{"formula": "Si(100)-(2×1), with one H on each dimer atom, then modified (H replaced by Br: 0.8 per nm²)", "case": "recoil ejection of Br from the surface, kick along the outward normal to the Br atom, which has 1 Br-Si bond to the surface and is outermost, 1.18 nm² cell at 0 K, one trajectory after a recoil of 4.922 eV", "xc": "r2SCAN molecular dynamics", "restoring force on the bromine atom at t = 16.19 fs [eV/Å]": 2.15, "restoring force on the bromine atom at t = 33.79 fs [eV/Å]": 2.12, "restoring force on the bromine atom at t = 53.59 fs [eV/Å]": 1.86, "restoring force on the bromine atom at t = 77.79 fs [eV/Å]": 1.40, "restoring force on the bromine atom at t = 110.79 fs [eV/Å]": 0.51}